{"compound": "wurtzite CoO(0001) with 5.7 bridging OH per nm² (a model of cobalt's native oxide)", "system": "reaction O-H* + Ru(tmm)(CO)3 → O-Ru(CO)3(tmm·H)* (Ru(tmm)(CO)3 = tricarbonyl(trimethylenemethane)ruthenium), 1.40 nm² cell", "method": "rev-vdW-DF2//r²SCAN+rVV10", "remark": "not checked against measurements; this method nearly closes the oxide's gap", "reaction energy (from the separated reactants to the adsorbed products) [eV]": -0.27}
{"compound": "reaction Ti(cyclo[CCHCHCHCH])(CH3)2(Cp)* → Ti(CH3)2(Cp)* + cyclo[CCHCHCHCH]* on N/Ti-terminated TiN(100)", "method": "RPBE//rev-vdW-DF2", "remark": "this method puts whole depositions too far uphill", "reaction energy (each species adsorbed separately) [eV]": -0.13}
{"compound": "OH-terminated amorphous TiO2 (4.1 OH nm⁻²)", "system": "reaction [C6H5N]H* + Ru(EtCp)2 → [C6H5N]Ru(EtCp)* + EtCpH (Ru(EtCp)2 = bis(ethylcyclopentadienyl)ruthenium) at a full inhibitor layer of aniline (bound by aniline + OH* → C6H6N* + H2O; 2.7 per nm²), less one molecule per cell,, lateral cell area: 1.46 nm²", "method": "optB88-vdW//r²SCAN+rVV10", "remark": "not checked against measurements; one patch of a glass that a learned potential made", "reaction energy (from the separated reactants to the adsorbed products) [eV]": -0.03}
{"compound": "formation of Ru* and F* from RuF* on the Ru(0001) surface with C preadsorbed at an areal density of 3.9 nm⁻²", "system": "simulation cell of 1.02 nm² in the surface plane", "method": "rev-vdW-DF2", "remark": "this method puts whole depositions too far uphill; the search may have missed a lower arrangement of the layer", "reaction energy (each species adsorbed separately) [eV]": 0.98}
{"compound": "elementary step CH3N(CH)CH3* + * → CH3N(C)CH3* + H* on Cu(111)", "method": "optB88-vdW//rev-vdW-DF2", "remark": "not checked against measurements", "reaction energy (each species adsorbed separately) [eV]": 0.02}
{"compound": "surface reaction CHCCHCHC(a) → CCHCHC(a) + CH(a) over Al-terminated TiAl(110) (γ phase)", "method": "rev-vdW-DF2", "remark": "not checked against measurements", "reaction energy (each species adsorbed separately) [eV]": -0.45}
{"compound": "the reaction CHF3* → CF3* + H* on Rh(111)", "method": "RPBE//rev-vdW-DF2", "remark": "not checked against measurements", "reaction energy (each species adsorbed separately) [eV]": 0.14}
{"compound": "otherwise clean Si(001)-2×1 with one Sb atom substituted at the nearest equivalent top-layer site that is not bonded to the site", "system": "reaction H* + H* → H2(g) (recombinative desorption) at neighbouring atoms of two dimers in one row (Si-H and Si-H), 2.36 nm² slab cell", "method": "HSE06-D3(BJ)//r²SCAN+rVV10", "remark": "not checked against measurements; a bare dimer is flat rather than buckled in some state", "reaction energy (to the separated products) [eV]": 1.94, "reaction energy (to the adsorbed products, before desorption) [eV]": 2.12}
{"compound": "Si(100)-(2×1), with one H on each dimer atom", "system": "reaction Si-H* + Ru(dmbd)(CO)3 → Si-Ru(CO)3(dmbd·H)* (Ru(dmbd)(CO)3 = tricarbonyl(2,3-dimethylbutadiene)ruthenium), 1.18 nm² cell", "method": "r²SCAN+rVV10", "remark": "not checked against measurements", "reaction energy (from the separated reactants to the adsorbed products) [eV]": -0.30}
{"compound": "the reaction CH2CHC* → CHCHC* + H* on Ru/Si-terminated CsCl-type RuSi(110)", "method": "r²SCAN+rVV10//rev-vdW-DF2", "remark": "not checked against measurements", "reaction energy (each species adsorbed separately) [eV]": 0.37}
{"compound": "reaction Mo(N(CH3)2)4* → Mo(N(CH3)2)3* + N(CH3)2* on Si-terminated tetragonal MoSi2(112) precovered with 15.7 Si per nm²", "system": "simulation cell of 1.65 nm² in the surface plane", "method": "r²SCAN+rVV10//rev-vdW-DF2", "remark": "this method puts whole depositions too far uphill; the surface itself rearranges; the layer rearranges into a lower form than its reference; an adsorbed state may be short-lived; the search may have missed a lower arrangement of the layer; the layer is metastable", "reaction energy (each species adsorbed separately) [eV]": -1.38}
{"compound": "reaction Ni(CH2CHCH2)2* + H* → Ni(CH2CHCH2)* + CH3CHCH2* on Si-terminated NiSi2(111)", "method": "rev-vdW-DF2", "remark": "this method puts whole depositions too far uphill", "reaction energy (each species adsorbed separately) [eV]": -0.73}
{"compound": "MoOCl4* → MoOCl3* + Cl* on Mo(110) precovered with 5.3 Cl/nm²", "system": "simulation cell of 1.12 nm² in the surface plane", "method": "RPBE//rev-vdW-DF2", "remark": "this method puts whole depositions too far uphill; the layer rearranges into a higher form than its reference, and a lower one may exist; it may split as it lands", "reaction energy (each species adsorbed separately) [eV]": -0.35}
{"compound": "reaction Ni(iPr-dad)2* → Ni(CH3CH(CH3)NCHCHNC(CH3)CH3)(iPr-dad)* + H* on Al/Ni-terminated NiAl(110)", "system": "iPr-dad: 1,4-diisopropyl-1,4-diazabutadiene", "method": "rev-vdW-DF2", "remark": "this method puts whole depositions too far uphill", "reaction energy (each species adsorbed separately) [eV]": -1.08}
{"compound": "cleavage of chlorine from surface-bound SiCl3F, with SiCl2F and Cl both staying adsorbed, on Mo5Si3(110) terminated by silicon", "method": "RPBE//rev-vdW-DF2", "remark": "not checked against measurements", "reaction energy (each species adsorbed separately) [eV]": -0.84}
{"compound": "bare W(110)", "system": "reaction [S]* + Zr(NMe2)4 → NMe2* + [S]Zr(NMe2)3* (Zr(NMe2)4 = tetrakis(dimethylamido)zirconium) at a full inhibitor layer of butanethiol (bound by BuSH → C4H9* + S* + ½ H2; 2.7 per nm²), 1.48 nm² cell", "method": "optB88-vdW//r²SCAN+rVV10", "remark": "not checked against measurements", "reaction energy (from the separated reactants to the adsorbed products) [eV]": -0.59, "reaction energy (from the separated reactants to the separated products) [eV]": 3.75}
{"compound": "the reaction CH3NCH2* → CH3N* + CH2* on Ni/Si-terminated NiSi(111)", "method": "rev-vdW-DF2", "remark": "not checked against measurements", "reaction energy (each species adsorbed separately) [eV]": -0.25}
{"compound": "Si-terminated Ge(001)-(2×1), clean apart from the reaction site, with Si as the top atomic layer", "system": "reaction Cl* + H* → HCl(g) (recombinative desorption) at the two atoms of one dimer (Si-Cl and Si-H), 2.56 nm² slab cell", "method": "r²SCAN+rVV10", "remark": "not checked against measurements", "reaction energy (to the separated products) [eV]": 2.95, "reaction energy (to the adsorbed products, before desorption) [eV]": 2.79, "desorption energy of the gaseous product [eV]": 0.17}
{"compound": "elementary step SiH2* + * → SiH* + H* on Ir(111)", "method": "rev-vdW-DF2", "remark": "not checked against measurements", "reaction energy (each species adsorbed separately) [eV]": -0.92}
{"compound": "cleavage of hydrogen from surface-bound CoH(PF3)4, with Co(PF3)4 and H both staying adsorbed, on CoSi2(111) terminated by silicon", "method": "RPBE//rev-vdW-DF2", "remark": "this method puts whole depositions too far uphill; the surface itself rearranges", "reaction energy (each species adsorbed separately) [eV]": 0.64}
{"compound": "α-cristobalite SiO2(101) with 4.9 single silanols per nm²", "system": "reaction O-Mo(NtBu)2(NMe2)* + O → O-Mo(NtBu)2(NMeCH2)* + OH (hydrogen abstraction by a radical; following O-H* + Mo(NtBu)2(NMe2)2 → O-Mo(NtBu)2(NMe2)* + HNMe2; the grafted Mo is bonded to one O of the surface), 1.63 nm² cell", "method": "HSE06-D3(BJ)//r²SCAN+rVV10", "remark": "not checked against measurements", "reaction energy (from the separated reactants to the separated products) [eV]": -0.55, "reaction energy (from the separated reactants to the separated products, at the best site found) [eV]": -0.77}
{"compound": "bare WC(0001), ending in W", "system": "reaction MoOCl4 → MoOCl3* + Cl*, lateral cell area: 0.88 nm²", "method": "RPBE//r²SCAN+rVV10", "remark": "not checked against measurements", "reaction energy (from the separated reactants to the adsorbed products) [eV]": -3.85}
{"compound": "elementary step SiCl2N(CH3)2* + * → N(CH3)2* + SiCl2* on Si-terminated TiSi2(111) in the C54 phase", "method": "rev-vdW-DF2", "remark": "not checked against measurements", "reaction energy (each species adsorbed separately) [eV]": 0.39}
{"compound": "Si30C10O55H30 supercell representing OSG (SiCOH) with 1 terminal methyl per 3 Si", "system": "reaction Si-O + HCl → Si-Cl + H-O of one molecule with one Si-O bond, for one representative 1.62 Å Si–O bond, attacked Si coordinated by 4 O, leaving O by 2 Si, Si–O–Si angle 137°", "method": "rev-vdW-DF2 on r²SCAN+rVV10 geometries", "remark": "the same calculation in r2SCAN+rVV10 missed its lab check on reaction energies; the glass is a bond-switching model", "reaction energy (from the free gas and the empty glass, negative if favourable) [eV]": 1.15}